Simulation summary

## HfNiCuAl (F-43m)
hybrid DFT (HSE06) results
elastic constant C44: 71.64 GPa
Poisson's ratio (Hill average): 0.333
longitudinal speed of sound in a polycrystal: 4.924 km/s
transverse speed of sound in a polycrystal: 2.465 km/s
elastic Debye temperature: 338.9 K

## Sr2GaNbO6 (I4/m)
PET-OMAD-S (machine-learned potential) results
remark: doubtful: the cell is unstable against strain in DFT
elastic constant C44: 47.50 GPa
Poisson's ratio (Hill average): 0.322
longitudinal speed of sound in a polycrystal: 6.525 km/s
transverse speed of sound in a polycrystal: 3.342 km/s
elastic Debye temperature: 484.5 K

## MgScCu2 (Fm-3m)
DFT (PBEsol) results
elastic constant C44: 56.61 GPa
Poisson's ratio (Hill average): 0.300
longitudinal speed of sound in a polycrystal: 5.255 km/s
transverse speed of sound in a polycrystal: 2.809 km/s
elastic Debye temperature: 373.2 K

## barium hexafluoroiridate(IV) (BaIrF6) (R-3m)
SevenNet-0 (machine-learned potential) results
elastic constant C44: 13.44 GPa
Poisson's ratio (Hill average): 0.382
longitudinal speed of sound in a polycrystal: 3.254 km/s
transverse speed of sound in a polycrystal: 1.423 km/s
elastic Debye temperature: 191.6 K